wurtzite AlN (P63mc), S on N's site next to a vacancy of N, charge -1, spin 1/2, about C1 symmetry, nucleus: N with 4 Al at 1.84 to 1.93 Å, 4.37 Å from the atom with the most spin; DFT-HSE06; principal ¹⁴N hyperfine value (smallest in size) 16.2 MHz; principal ¹⁴N hyperfine value (middle in size) 16.3 MHz; principal ¹⁴N hyperfine value (largest in size) 20.9 MHz; core-polarization part of the isotropic ¹⁴N hyperfine coupling -1.13 MHz
h-BN (#194), pair made of a boron-on-nitrogen antisite and boron-site beryllium (BN–BeB), at the measured lattice, charge 0, spin 1/2, about Cs symmetry, nucleus: N with 3 B at 1.49 Å and 1 Be at 1.92 Å, 3.6 Å from the atom with the most spin; DFT-HSE06; principal ¹⁴N hyperfine value (smallest in size) 1.80 MHz; principal ¹⁴N hyperfine value (middle in size) 1.82 MHz; principal ¹⁴N hyperfine value (largest in size) 3.46 MHz; core-polarization part of the isotropic ¹⁴N hyperfine coupling -0.39 MHz